Relaxed structures from a DFT study of these cases:
- a 2-atom Zn cluster on bare β-Mo2N(001)
- a single Zn adatom on bare β-Mo2N(001)
- a 3-atom Zn cluster on bare β-Mo2N(001)
- a 4-atom Zn cluster on bare β-Mo2N(001)
- a 5-atom Zn cluster on bare β-Mo2N(001)
- a 6-atom Zn cluster on bare β-Mo2N(001)

They can include metastable forms and reference structures, such as a clean host or a free molecule. Learned potentials proposed many of the starting structures, and made any amorphous part.

A slab (Mo64N32Zn5), relaxed in r2SCAN+rVV10 with the first 48 atoms held:
101
Lattice="12.0144 0 0 0 12.0144 0 0 0 24.9" pbc="T T F"
Mo 3.004 0 2
Mo 9.011 0 2
Mo 0 3.004 2
Mo 6.007 3.004 2
Mo 3.004 6.007 2
Mo 9.011 6.007 2
Mo 0 9.011 2
Mo 6.007 9.011 2
N 4.505 1.502 2.11
N 10.513 1.502 2.11
N 1.502 4.505 2.11
N 7.509 4.505 2.11
N 4.505 7.509 2.11
N 10.513 7.509 2.11
N 1.502 10.513 2.11
N 7.509 10.513 2.11
Mo 0 0 2.221
Mo 6.007 0 2.221
Mo 3.004 3.004 2.221
Mo 9.011 3.004 2.221
Mo 0 6.007 2.221
Mo 6.007 6.007 2.221
Mo 3.004 9.011 2.221
Mo 9.011 9.011 2.221
Mo 1.502 1.502 3.975
Mo 7.509 1.502 3.975
Mo 4.505 4.505 3.975
Mo 10.513 4.505 3.975
Mo 1.502 7.509 3.975
Mo 7.509 7.509 3.975
Mo 4.505 10.513 3.975
Mo 10.513 10.513 3.975
N 3.004 0 4.085
N 9.011 0 4.085
N 0 3.004 4.085
N 6.007 3.004 4.085
N 3.004 6.007 4.085
N 9.011 6.007 4.085
N 0 9.011 4.085
N 6.007 9.011 4.085
Mo 4.505 1.502 4.196
Mo 10.513 1.502 4.196
Mo 1.502 4.505 4.196
Mo 7.509 4.505 4.196
Mo 4.505 7.509 4.196
Mo 10.513 7.509 4.196
Mo 1.502 10.513 4.196
Mo 7.509 10.513 4.196
Mo 3.022 2.983 5.908
Mo 11.994 6.026 5.907
N 1.507 1.499 6.077
N 7.519 1.5 6.081
N 4.505 4.498 6.078
N 10.51 4.511 6.077
N 1.494 7.509 6.078
N 7.496 7.508 6.082
N 4.505 10.5 6.082
N 10.511 10.523 6.081
Mo 0.013 0.024 6.211
Mo 9.035 3.017 6.211
Mo 5.982 5.995 6.21
Mo 2.991 8.985 6.21
Mo 9.004 9.017 6.18
Mo 6.014 12.008 6.18
Mo 11.949 2.938 6.288
Mo 6.015 3.008 6.3
Mo 9 6 6.299
Mo 3.067 6.07 6.288
Mo 0.004 9.019 6.3
Mo 6.02 9.024 6.315
Mo 2.997 12.003 6.3
Mo 8.996 12 6.315
Mo 1.501 4.505 7.828
N 3.021 2.985 7.915
N 11.996 6.025 7.914
Mo 4.482 1.526 7.975
Mo 7.508 4.505 7.979
Mo 10.537 7.485 7.975
Mo 1.501 10.512 7.979
Mo 7.509 10.512 7.98
Mo 1.425 1.458 8.114
Mo 7.465 1.494 8.064
Mo 10.553 1.542 8.051
Mo 10.469 4.428 8.114
Mo 4.55 4.583 8.115
Mo 4.466 7.469 8.051
Mo 7.553 7.515 8.064
Mo 1.579 7.553 8.115
Mo 10.505 10.469 8.064
Mo 4.511 10.557 8.064
N 8.94 2.97 8.382
N 6.078 6.04 8.382
N 8.996 9.025 8.377
N 3.037 9.081 8.382
N 11.981 11.943 8.382
N 6.021 12 8.377
Zn 0.187 3.19 9.763
Zn 2.816 5.82 9.763
Zn 2.933 3.077 10.04
Zn 0.071 5.938 10.04
Zn 1.5 4.505 11.58

A slab (Mo64N32Zn5), relaxed in RPBE with the first 48 atoms held:
101
Lattice="12.0144 0 0 0 12.0144 0 0 0 24.9" pbc="T T F"
Mo 3.004 0 2
Mo 9.011 0 2
Mo 0 3.004 2
Mo 6.007 3.004 2
Mo 3.004 6.007 2
Mo 9.011 6.007 2
Mo 0 9.011 2
Mo 6.007 9.011 2
N 4.505 1.502 2.11
N 10.513 1.502 2.11
N 1.502 4.505 2.11
N 7.509 4.505 2.11
N 4.505 7.509 2.11
N 10.513 7.509 2.11
N 1.502 10.513 2.11
N 7.509 10.513 2.11
Mo 0 0 2.221
Mo 6.007 0 2.221
Mo 3.004 3.004 2.221
Mo 9.011 3.004 2.221
Mo 0 6.007 2.221
Mo 6.007 6.007 2.221
Mo 3.004 9.011 2.221
Mo 9.011 9.011 2.221
Mo 1.502 1.502 3.975
Mo 7.509 1.502 3.975
Mo 4.505 4.505 3.975
Mo 10.513 4.505 3.975
Mo 1.502 7.509 3.975
Mo 7.509 7.509 3.975
Mo 4.505 10.513 3.975
Mo 10.513 10.513 3.975
N 3.004 0 4.085
N 9.011 0 4.085
N 0 3.004 4.085
N 6.007 3.004 4.085
N 3.004 6.007 4.085
N 9.011 6.007 4.085
N 0 9.011 4.085
N 6.007 9.011 4.085
Mo 4.505 1.502 4.196
Mo 10.513 1.502 4.196
Mo 1.502 4.505 4.196
Mo 7.509 4.505 4.196
Mo 4.505 7.509 4.196
Mo 10.513 7.509 4.196
Mo 1.502 10.513 4.196
Mo 7.509 10.513 4.196
Mo 3.019 2.989 6.023
Mo 11.999 6.023 6.023
N 1.502 1.493 6.115
N 7.518 1.502 6.135
N 4.514 4.505 6.115
N 10.504 4.506 6.115
N 1.501 7.518 6.115
N 7.5 7.509 6.135
N 4.506 10.504 6.135
N 10.512 10.521 6.135
Mo 0.013 0.021 6.28
Mo 9.032 3.017 6.28
Mo 11.975 2.964 6.334
Mo 3.043 6.047 6.334
Mo 5.986 5.994 6.28
Mo 2.991 8.989 6.28
Mo 9.008 9.014 6.254
Mo 6.011 12.011 6.255
Mo 6.018 3.008 6.356
Mo 9 6.003 6.355
Mo 0.004 9.022 6.355
Mo 6.014 9.018 6.366
Mo 3 12.004 6.356
Mo 9.004 12.008 6.366
Mo 1.502 4.506 7.964
Mo 4.494 1.514 8.082
Mo 7.478 1.488 8.141
Mo 10.546 1.535 8.134
N 3.021 2.987 8.053
Mo 7.509 4.505 8.075
N 11.997 6.025 8.053
Mo 4.472 7.476 8.134
Mo 7.54 7.523 8.141
Mo 10.524 7.498 8.082
Mo 1.502 10.513 8.075
Mo 4.52 10.544 8.141
Mo 7.509 10.513 8.077
Mo 10.499 10.482 8.141
Mo 1.44 1.477 8.182
Mo 10.488 4.443 8.182
Mo 4.53 4.568 8.182
Mo 1.564 7.535 8.182
N 8.953 2.981 8.479
N 6.066 6.03 8.479
N 8.995 9.027 8.496
N 3.027 9.069 8.479
N 6.024 11.998 8.496
N 11.991 11.956 8.479
Zn 0.173 3.177 9.957
Zn 2.83 5.835 9.957
Zn 3.045 2.962 10.297
Zn 11.97 6.051 10.297
Zn 1.5 4.507 11.927

A slab (Mo64N32Zn6), relaxed in PBEsol with the first 48 atoms held:
102
Lattice="12.0144 0 0 0 12.0144 0 0 0 24.9" pbc="T T F"
Mo 3.004 0 2
Mo 9.011 0 2
Mo 0 3.004 2
Mo 6.007 3.004 2
Mo 3.004 6.007 2
Mo 9.011 6.007 2
Mo 0 9.011 2
Mo 6.007 9.011 2
N 4.505 1.502 2.11
N 10.513 1.502 2.11
N 1.502 4.505 2.11
N 7.509 4.505 2.11
N 4.505 7.509 2.11
N 10.513 7.509 2.11
N 1.502 10.513 2.11
N 7.509 10.513 2.11
Mo 0 0 2.221
Mo 6.007 0 2.221
Mo 3.004 3.004 2.221
Mo 9.011 3.004 2.221
Mo 0 6.007 2.221
Mo 6.007 6.007 2.221
Mo 3.004 9.011 2.221
Mo 9.011 9.011 2.221
Mo 1.502 1.502 3.975
Mo 7.509 1.502 3.975
Mo 4.505 4.505 3.975
Mo 10.513 4.505 3.975
Mo 1.502 7.509 3.975
Mo 7.509 7.509 3.975
Mo 4.505 10.513 3.975
Mo 10.513 10.513 3.975
N 3.004 0 4.085
N 9.011 0 4.085
N 0 3.004 4.085
N 6.007 3.004 4.085
N 3.004 6.007 4.085
N 9.011 6.007 4.085
N 0 9.011 4.085
N 6.007 9.011 4.085
Mo 4.505 1.502 4.196
Mo 10.513 1.502 4.196
Mo 1.502 4.505 4.196
Mo 7.509 4.505 4.196
Mo 4.505 7.509 4.196
Mo 10.513 7.509 4.196
Mo 1.502 10.513 4.196
Mo 7.509 10.513 4.196
N 7.509 1.502 6.05
N 4.504 4.502 6.046
Mo 6.014 6.001 5.973
N 7.509 7.509 6.014
Mo 9.004 9.017 5.972
N 10.514 10.516 6.046
N 1.502 1.502 6.058
N 10.516 4.502 6.064
Mo 0.03 5.988 6.133
N 1.502 7.509 6.058
Mo 2.974 9.03 6.13
N 4.502 10.516 6.063
Mo 3.02 3.017 6.173
Mo 9.03 3.01 6.161
Mo 8.999 5.995 6.231
Mo 6.018 9.023 6.231
Mo 5.988 12.007 6.162
Mo 11.998 12.001 6.173
Mo 3.013 0.013 6.262
Mo 9.029 0.033 6.255
Mo 5.989 2.971 6.255
Mo 12.005 2.991 6.263
Mo 2.971 5.961 6.257
Mo 0.032 9.057 6.257
Mo 1.502 1.501 8.025
Mo 4.505 1.484 7.959
Mo 7.509 1.502 8.015
Mo 10.513 1.52 7.959
Mo 1.539 4.531 8.014
Mo 7.524 4.52 7.993
N 5.992 5.966 7.96
Mo 7.508 7.509 8.033
Mo 10.489 7.463 7.982
Mo 4.528 7.556 7.982
N 9.027 9.051 7.96
Mo 1.466 10.486 8.013
Mo 7.495 10.498 7.993
Mo 4.459 4.431 8.066
Mo 10.435 4.524 8.064
Mo 1.499 7.507 8.089
Mo 4.585 10.496 8.063
Mo 10.559 10.587 8.066
N 0.017 5.941 8.202
N 2.987 9.075 8.198
N 0.008 0.071 8.329
N 6.006 0.05 8.303
N 2.996 2.933 8.329
N 9.012 2.954 8.302
Zn 3.133 6.08 9.667
Zn 8.906 6.101 9.703
Zn 6.111 8.918 9.702
Zn 11.885 8.939 9.667
Zn 5.954 5.983 10.044
Zn 9.061 9.04 10.043

A slab (Mo64N32Zn6), relaxed in PBEsol with the first 48 atoms held:
102
Lattice="12.0144 0 0 0 12.0144 0 0 0 24.9" pbc="T T F"
Mo 3.004 0 2
Mo 9.011 0 2
Mo 0 3.004 2
Mo 6.007 3.004 2
Mo 3.004 6.007 2
Mo 9.011 6.007 2
Mo 0 9.011 2
Mo 6.007 9.011 2
N 4.505 1.502 2.11
N 10.513 1.502 2.11
N 1.502 4.505 2.11
N 7.509 4.505 2.11
N 4.505 7.509 2.11
N 10.513 7.509 2.11
N 1.502 10.513 2.11
N 7.509 10.513 2.11
Mo 0 0 2.221
Mo 6.007 0 2.221
Mo 3.004 3.004 2.221
Mo 9.011 3.004 2.221
Mo 0 6.007 2.221
Mo 6.007 6.007 2.221
Mo 3.004 9.011 2.221
Mo 9.011 9.011 2.221
Mo 1.502 1.502 3.975
Mo 7.509 1.502 3.975
Mo 4.505 4.505 3.975
Mo 10.513 4.505 3.975
Mo 1.502 7.509 3.975
Mo 7.509 7.509 3.975
Mo 4.505 10.513 3.975
Mo 10.513 10.513 3.975
N 3.004 0 4.085
N 9.011 0 4.085
N 0 3.004 4.085
N 6.007 3.004 4.085
N 3.004 6.007 4.085
N 9.011 6.007 4.085
N 0 9.011 4.085
N 6.007 9.011 4.085
Mo 4.505 1.502 4.196
Mo 10.513 1.502 4.196
Mo 1.502 4.505 4.196
Mo 7.509 4.505 4.196
Mo 4.505 7.509 4.196
Mo 10.513 7.509 4.196
Mo 1.502 10.513 4.196
Mo 7.509 10.513 4.196
Mo 3.017 2.995 5.925
Mo 12.001 6.015 5.925
N 1.506 1.5 6.047
N 1.498 7.511 6.047
N 7.514 1.502 6.053
N 4.511 4.503 6.055
N 10.507 4.508 6.055
N 7.504 7.509 6.053
Mo 9.012 9.031 6.148
N 4.501 10.509 6.072
N 10.517 10.516 6.072
Mo 6.006 11.994 6.148
Mo 12.012 0.011 6.167
Mo 9.036 3.021 6.184
Mo 11.971 2.969 6.243
Mo 3.047 6.042 6.243
Mo 5.982 5.989 6.185
Mo 3.006 8.999 6.167
Mo 2.996 0.007 6.252
Mo 6.028 3.014 6.255
Mo 8.99 5.997 6.254
Mo 0.008 9.004 6.252
Mo 6.029 9.024 6.265
Mo 8.989 12.001 6.265
N 3.03 2.99 7.916
Mo 1.502 4.505 7.9
Mo 7.509 4.505 7.949
N 11.988 6.02 7.916
Mo 4.494 1.51 7.965
Mo 7.497 1.5 8.016
Mo 10.52 1.545 8.017
Mo 4.498 7.466 8.017
Mo 7.522 7.511 8.016
Mo 10.525 7.501 7.965
Mo 7.509 10.512 7.956
Mo 1.397 1.464 8.074
Mo 10.463 4.437 8.076
Mo 4.555 4.574 8.076
Mo 1.607 7.546 8.074
Mo 10.52 10.45 8.064
Mo 1.502 10.512 8.065
Mo 4.498 10.575 8.064
N 8.942 2.994 8.339
N 6.076 6.017 8.339
N 3.097 9.024 8.26
N 8.953 9.013 8.294
N 6.065 12.012 8.294
N 11.921 12.001 8.26
Zn 2.971 0.127 9.674
Zn 0.145 3.178 9.699
Zn 2.858 5.832 9.699
Zn 0.033 8.883 9.674
Zn 2.979 3.002 10.002
Zn 0.024 6.008 10.002

A slab (Mo64N32Zn6), relaxed in PBEsol with the first 48 atoms held:
102
Lattice="12.0144 0 0 0 12.0144 0 0 0 24.9" pbc="T T F"
Mo 3.004 0 2
Mo 9.011 0 2
Mo 0 3.004 2
Mo 6.007 3.004 2
Mo 3.004 6.007 2
Mo 9.011 6.007 2
Mo 0 9.011 2
Mo 6.007 9.011 2
N 4.505 1.502 2.11
N 10.513 1.502 2.11
N 1.502 4.505 2.11
N 7.509 4.505 2.11
N 4.505 7.509 2.11
N 10.513 7.509 2.11
N 1.502 10.513 2.11
N 7.509 10.513 2.11
Mo 0 0 2.221
Mo 6.007 0 2.221
Mo 3.004 3.004 2.221
Mo 9.011 3.004 2.221
Mo 0 6.007 2.221
Mo 6.007 6.007 2.221
Mo 3.004 9.011 2.221
Mo 9.011 9.011 2.221
Mo 1.502 1.502 3.975
Mo 7.509 1.502 3.975
Mo 4.505 4.505 3.975
Mo 10.513 4.505 3.975
Mo 1.502 7.509 3.975
Mo 7.509 7.509 3.975
Mo 4.505 10.513 3.975
Mo 10.513 10.513 3.975
N 3.004 0 4.085
N 9.011 0 4.085
N 0 3.004 4.085
N 6.007 3.004 4.085
N 3.004 6.007 4.085
N 9.011 6.007 4.085
N 0 9.011 4.085
N 6.007 9.011 4.085
Mo 4.505 1.502 4.196
Mo 10.513 1.502 4.196
Mo 1.502 4.505 4.196
Mo 7.509 4.505 4.196
Mo 4.505 7.509 4.196
Mo 10.513 7.509 4.196
Mo 1.502 10.513 4.196
Mo 7.509 10.513 4.196
Mo 6.024 12.002 5.938
Mo 2.987 3.019 5.969
N 4.509 4.511 6.046
N 1.495 1.501 6.053
N 7.519 1.499 6.056
N 10.507 4.505 6.061
N 1.502 7.516 6.06
N 7.507 7.506 6.072
N 4.512 10.506 6.054
N 10.519 10.507 6.058
Mo 0.02 0.007 6.181
Mo 8.987 2.99 6.184
Mo 0.002 6.008 6.156
Mo 6.009 5.995 6.169
Mo 3.014 9.024 6.171
Mo 9.017 8.984 6.154
Mo 2.951 11.975 6.242
Mo 9.028 0.01 6.254
Mo 6.048 3.049 6.254
Mo 12.006 3.003 6.267
Mo 2.999 6.002 6.266
Mo 9.021 6.01 6.269
Mo 5.971 8.982 6.265
Mo 11.999 8.999 6.274
Mo 4.513 1.485 7.844
N 6.012 12.009 7.942
Mo 10.513 1.505 7.951
N 2.971 3.023 7.979
Mo 1.511 4.502 7.961
Mo 7.483 4.471 8.019
Mo 10.536 4.52 8.028
Mo 1.483 7.468 8.027
Mo 10.521 7.506 7.956
Mo 4.551 7.555 8.017
Mo 7.506 10.532 7.961
Mo 10.487 10.524 8.023
Mo 1.515 10.552 8.012
Mo 1.469 1.442 8.073
Mo 7.554 1.568 8.074
Mo 4.553 4.52 8.068
Mo 7.495 7.547 8.067
Mo 4.389 10.47 8.079
N 9.075 3.024 8.332
N 6.029 6.017 8.28
N 11.998 6.007 8.335
N 2.921 8.954 8.293
N 9.073 8.989 8.295
N 11.953 12.007 8.329
Zn 3.117 0.121 9.718
Zn 5.886 2.866 9.704
Zn 6.025 9.144 9.666
Zn 3.139 2.843 10.073
Zn 6.243 11.817 10.092
Zn 4.69 1.303 11.348

A slab (Mo64N32Zn6), relaxed in PBEsol with the first 48 atoms held:
102
Lattice="12.0144 0 0 0 12.0144 0 0 0 24.9" pbc="T T F"
Mo 3.004 0 2
Mo 9.011 0 2
Mo 0 3.004 2
Mo 6.007 3.004 2
Mo 3.004 6.007 2
Mo 9.011 6.007 2
Mo 0 9.011 2
Mo 6.007 9.011 2
N 4.505 1.502 2.11
N 10.513 1.502 2.11
N 1.502 4.505 2.11
N 7.509 4.505 2.11
N 4.505 7.509 2.11
N 10.513 7.509 2.11
N 1.502 10.513 2.11
N 7.509 10.513 2.11
Mo 0 0 2.221
Mo 6.007 0 2.221
Mo 3.004 3.004 2.221
Mo 9.011 3.004 2.221
Mo 0 6.007 2.221
Mo 6.007 6.007 2.221
Mo 3.004 9.011 2.221
Mo 9.011 9.011 2.221
Mo 1.502 1.502 3.975
Mo 7.509 1.502 3.975
Mo 4.505 4.505 3.975
Mo 10.513 4.505 3.975
Mo 1.502 7.509 3.975
Mo 7.509 7.509 3.975
Mo 4.505 10.513 3.975
Mo 10.513 10.513 3.975
N 3.004 0 4.085
N 9.011 0 4.085
N 0 3.004 4.085
N 6.007 3.004 4.085
N 3.004 6.007 4.085
N 9.011 6.007 4.085
N 0 9.011 4.085
N 6.007 9.011 4.085
Mo 4.505 1.502 4.196
Mo 10.513 1.502 4.196
Mo 1.502 4.505 4.196
Mo 7.509 4.505 4.196
Mo 4.505 7.509 4.196
Mo 10.513 7.509 4.196
Mo 1.502 10.513 4.196
Mo 7.509 10.513 4.196
Mo 0.013 5.989 5.926
Mo 8.993 9.029 5.942
N 7.502 7.507 6.049
N 1.508 1.496 6.059
N 7.51 1.507 6.062
N 4.508 4.508 6.075
N 10.514 4.495 6.055
N 1.509 7.504 6.052
N 4.499 10.512 6.061
N 10.512 10.52 6.055
Mo 3.031 2.997 6.154
Mo 9.024 3.027 6.187
Mo 6.019 6.005 6.174
Mo 2.991 9.001 6.172
Mo 0.046 9.067 6.24
Mo 6.007 12.012 6.155
Mo 12.006 11.995 6.184
Mo 3.018 0.017 6.276
Mo 9.015 0.009 6.267
Mo 6.002 2.992 6.272
Mo 12.005 2.988 6.256
Mo 3.027 6.041 6.266
Mo 8.962 5.961 6.253
Mo 6.012 9.011 6.266
Mo 10.525 7.506 7.833
N 0.011 5.993 7.923
N 9 9.034 7.943
Mo 1.493 1.527 8.023
Mo 4.511 1.494 7.957
Mo 7.498 1.477 8.027
Mo 10.513 1.503 7.95
Mo 1.482 4.512 7.96
Mo 7.546 4.534 8.022
Mo 4.461 7.465 8.018
Mo 1.463 10.496 8.014
Mo 4.55 10.532 8.025
Mo 7.523 10.495 7.962
Mo 4.461 4.522 8.07
Mo 10.447 4.466 8.074
Mo 7.496 7.457 8.071
Mo 1.539 7.624 8.078
Mo 10.578 10.54 8.074
N 6.011 0.014 8.334
N 0.009 0.06 8.334
N 3.024 2.94 8.297
N 8.993 2.941 8.337
N 5.998 5.985 8.287
N 3.061 9.092 8.296
Zn 2.85 5.993 9.672
Zn 9.185 6.158 9.717
Zn 11.864 8.866 9.729
Zn 0.08 5.985 10.056
Zn 9.075 8.952 10.061
Zn 10.574 7.463 11.466

A slab (Mo64N32Zn6, net moment 0.2 μB), relaxed in r2SCAN+rVV10 with the first 48 atoms held:
102
Lattice="12.0144 0 0 0 12.0144 0 0 0 24.9" pbc="T T F"
Mo 3.004 0 2
Mo 9.011 0 2
Mo 0 3.004 2
Mo 6.007 3.004 2
Mo 3.004 6.007 2
Mo 9.011 6.007 2
Mo 0 9.011 2
Mo 6.007 9.011 2
N 4.505 1.502 2.11
N 10.513 1.502 2.11
N 1.502 4.505 2.11
N 7.509 4.505 2.11
N 4.505 7.509 2.11
N 10.513 7.509 2.11
N 1.502 10.513 2.11
N 7.509 10.513 2.11
Mo 0 0 2.221
Mo 6.007 0 2.221
Mo 3.004 3.004 2.221
Mo 9.011 3.004 2.221
Mo 0 6.007 2.221
Mo 6.007 6.007 2.221
Mo 3.004 9.011 2.221
Mo 9.011 9.011 2.221
Mo 1.502 1.502 3.975
Mo 7.509 1.502 3.975
Mo 4.505 4.505 3.975
Mo 10.513 4.505 3.975
Mo 1.502 7.509 3.975
Mo 7.509 7.509 3.975
Mo 4.505 10.513 3.975
Mo 10.513 10.513 3.975
N 3.004 0 4.085
N 9.011 0 4.085
N 0 3.004 4.085
N 6.007 3.004 4.085
N 3.004 6.007 4.085
N 9.011 6.007 4.085
N 0 9.011 4.085
N 6.007 9.011 4.085
Mo 4.505 1.502 4.196
Mo 10.513 1.502 4.196
Mo 1.502 4.505 4.196
Mo 7.509 4.505 4.196
Mo 4.505 7.509 4.196
Mo 10.513 7.509 4.196
Mo 1.502 10.513 4.196
Mo 7.509 10.513 4.196
Mo 3.018 2.993 5.898
Mo 11.998 6.016 5.899
N 1.512 1.506 6.067
N 7.515 1.502 6.069
N 4.504 4.496 6.078
N 10.511 4.513 6.077
N 1.489 7.502 6.068
N 7.5 7.506 6.069
N 4.496 10.504 6.091
N 10.519 10.519 6.09
Mo -0.001 0.017 6.187
Mo 9.039 3.025 6.209
Mo 5.977 5.987 6.208
Mo 3.004 8.993 6.187
Mo 9.011 9.035 6.166
Mo 6.006 11.99 6.165
Mo 2.993 0.005 6.286
Mo 6.028 3.014 6.284
Mo 11.958 2.956 6.277
Mo 8.987 5.994 6.284
Mo 3.058 6.052 6.276
Mo 0.009 9.004 6.287
Mo 6.035 9.025 6.296
Mo 8.983 11.999 6.296
N 3.028 2.993 7.907
Mo 1.501 4.505 7.907
N 11.989 6.016 7.907
Mo 4.483 1.519 7.982
Mo 7.489 1.497 8.045
Mo 10.518 1.546 8.048
Mo 7.509 4.506 7.969
Mo 4.502 7.467 8.048
Mo 7.53 7.514 8.045
Mo 10.535 7.492 7.982
Mo 7.509 10.512 7.977
Mo 1.38 1.456 8.107
Mo 10.452 4.422 8.113
Mo 4.566 4.589 8.113
Mo 1.625 7.556 8.107
Mo 10.521 10.432 8.097
Mo 1.502 10.514 8.107
Mo 4.497 10.594 8.097
N 6.069 0 8.335
N 3.116 9.033 8.295
N 8.949 9.01 8.336
N 11.903 11.993 8.293
N 8.925 2.984 8.391
N 6.092 6.026 8.391
Zn 2.967 0.149 9.718
Zn 0.169 3.203 9.74
Zn 2.836 5.808 9.739
Zn 0.037 8.864 9.718
Zn 2.99 3.004 10.004
Zn 0.018 6.011 10.004

A slab (Mo64N32Zn6), relaxed in RPBE with the first 48 atoms held:
102
Lattice="12.0144 0 0 0 12.0144 0 0 0 24.9" pbc="T T F"
Mo 3.004 0 2
Mo 9.011 0 2
Mo 0 3.004 2
Mo 6.007 3.004 2
Mo 3.004 6.007 2
Mo 9.011 6.007 2
Mo 0 9.011 2
Mo 6.007 9.011 2
N 4.505 1.502 2.11
N 10.513 1.502 2.11
N 1.502 4.505 2.11
N 7.509 4.505 2.11
N 4.505 7.509 2.11
N 10.513 7.509 2.11
N 1.502 10.513 2.11
N 7.509 10.513 2.11
Mo 0 0 2.221
Mo 6.007 0 2.221
Mo 3.004 3.004 2.221
Mo 9.011 3.004 2.221
Mo 0 6.007 2.221
Mo 6.007 6.007 2.221
Mo 3.004 9.011 2.221
Mo 9.011 9.011 2.221
Mo 1.502 1.502 3.975
Mo 7.509 1.502 3.975
Mo 4.505 4.505 3.975
Mo 10.513 4.505 3.975
Mo 1.502 7.509 3.975
Mo 7.509 7.509 3.975
Mo 4.505 10.513 3.975
Mo 10.513 10.513 3.975
N 3.004 0 4.085
N 9.011 0 4.085
N 0 3.004 4.085
N 6.007 3.004 4.085
N 3.004 6.007 4.085
N 9.011 6.007 4.085
N 0 9.011 4.085
N 6.007 9.011 4.085
Mo 4.505 1.502 4.196
Mo 10.513 1.502 4.196
Mo 1.502 4.505 4.196
Mo 7.509 4.505 4.196
Mo 4.505 7.509 4.196
Mo 10.513 7.509 4.196
Mo 1.502 10.513 4.196
Mo 7.509 10.513 4.196
Mo 3.015 2.993 6.022
Mo 12.003 6.018 6.022
N 1.503 1.495 6.102
N 7.517 1.503 6.121
N 4.51 4.503 6.112
N 10.508 4.507 6.112
N 1.501 7.516 6.102
N 7.502 7.508 6.121
N 4.499 10.51 6.14
N 10.519 10.516 6.14
Mo 9.014 9.029 6.243
Mo 6.004 11.996 6.244
Mo 0.005 0.011 6.263
Mo 3.001 0.007 6.334
Mo 6.021 3.008 6.336
Mo 9.04 3.02 6.273
Mo 11.984 2.98 6.324
Mo 3.034 6.031 6.324
Mo 5.978 5.991 6.273
Mo 8.997 6.003 6.336
Mo 0.003 9.004 6.334
Mo 2.999 9 6.263
Mo 6.027 9.022 6.349
Mo 8.991 12.003 6.349
Mo 1.502 4.505 8.024
Mo 4.494 1.504 8.085
Mo 7.495 1.495 8.122
Mo 10.514 1.539 8.132
N 3.026 2.993 8.051
Mo 7.509 4.505 8.058
N 11.992 6.018 8.052
Mo 4.504 7.472 8.131
Mo 7.523 7.516 8.121
Mo 10.524 7.506 8.085
Mo 7.509 10.513 8.073
Mo 1.408 1.475 8.176
Mo 10.465 4.431 8.179
Mo 4.553 4.579 8.179
Mo 1.596 7.536 8.175
Mo 10.519 10.448 8.171
Mo 1.502 10.512 8.19
Mo 4.499 10.577 8.171
N 3.093 9.022 8.397
N 11.925 12.004 8.397
N 8.936 2.99 8.486
N 6.082 6.021 8.486
N 8.953 9.014 8.455
N 6.065 12.011 8.455
Zn 2.959 0.121 9.921
Zn 0.154 3.179 9.929
Zn 2.85 5.832 9.928
Zn 0.044 8.889 9.922
Zn 3.161 2.992 10.258
Zn 11.861 6.02 10.257

A slab (Mo64N32Zn6, net moment 0.1 μB), relaxed in r2SCAN+rVV10 with the first 48 atoms held:
102
Lattice="12.0144 0 0 0 12.0144 0 0 0 24.9" pbc="T T F"
Mo 3.004 0 2
Mo 9.011 0 2
Mo 0 3.004 2
Mo 6.007 3.004 2
Mo 3.004 6.007 2
Mo 9.011 6.007 2
Mo 0 9.011 2
Mo 6.007 9.011 2
N 4.505 1.502 2.11
N 10.513 1.502 2.11
N 1.502 4.505 2.11
N 7.509 4.505 2.11
N 4.505 7.509 2.11
N 10.513 7.509 2.11
N 1.502 10.513 2.11
N 7.509 10.513 2.11
Mo 0 0 2.221
Mo 6.007 0 2.221
Mo 3.004 3.004 2.221
Mo 9.011 3.004 2.221
Mo 0 6.007 2.221
Mo 6.007 6.007 2.221
Mo 3.004 9.011 2.221
Mo 9.011 9.011 2.221
Mo 1.502 1.502 3.975
Mo 7.509 1.502 3.975
Mo 4.505 4.505 3.975
Mo 10.513 4.505 3.975
Mo 1.502 7.509 3.975
Mo 7.509 7.509 3.975
Mo 4.505 10.513 3.975
Mo 10.513 10.513 3.975
N 3.004 0 4.085
N 9.011 0 4.085
N 0 3.004 4.085
N 6.007 3.004 4.085
N 3.004 6.007 4.085
N 9.011 6.007 4.085
N 0 9.011 4.085
N 6.007 9.011 4.085
Mo 4.505 1.502 4.196
Mo 10.513 1.502 4.196
Mo 1.502 4.505 4.196
Mo 7.509 4.505 4.196
Mo 4.505 7.509 4.196
Mo 10.513 7.509 4.196
Mo 1.502 10.513 4.196
Mo 7.509 10.513 4.196
Mo 0.012 5.988 5.897
Mo 8.993 9.028 5.912
N 1.505 1.491 6.075
N 7.513 1.51 6.079
N 4.509 4.508 6.093
N 10.52 4.499 6.077
N 1.502 7.495 6.074
N 7.506 7.512 6.069
N 4.493 10.507 6.078
N 10.506 10.514 6.078
Mo 3.035 2.995 6.17
Mo 9.03 3.032 6.215
Mo 6.022 6.006 6.194
Mo 2.986 8.996 6.197
Mo 6.008 12.01 6.176
Mo 12.004 11.991 6.21
Mo 3.02 0.019 6.309
Mo 9.01 0.005 6.301
Mo 6.005 2.989 6.305
Mo 12.002 2.982 6.284
Mo 3.034 6.048 6.303
Mo 8.953 5.952 6.285
Mo 6.011 9.011 6.3
Mo 0.054 9.075 6.27
Mo 10.528 7.504 7.839
N 0.011 5.992 7.909
N 9.007 9.031 7.923
Mo 4.51 1.495 7.98
Mo 10.512 1.503 7.974
Mo 1.473 4.519 7.974
Mo 1.461 10.497 8.047
Mo 7.533 10.485 7.979
Mo 1.491 1.536 8.054
Mo 7.492 1.471 8.059
Mo 4.453 4.527 8.105
Mo 7.549 4.537 8.055
Mo 10.432 4.454 8.111
Mo 7.491 7.446 8.108
Mo 4.45 7.456 8.057
Mo 1.551 7.646 8.113
Mo 4.563 10.539 8.057
Mo 10.595 10.55 8.113
N 3.027 2.936 8.334
N 5.991 5.978 8.326
N 3.079 9.114 8.341
N 6.017 0.016 8.382
N 0.02 0.075 8.387
N 8.981 2.924 8.39
Zn 2.827 5.99 9.717
Zn 9.208 6.181 9.759
Zn 11.841 8.842 9.773
Zn 0.078 6.001 10.058
Zn 9.104 8.936 10.056
Zn 10.574 7.454 11.518
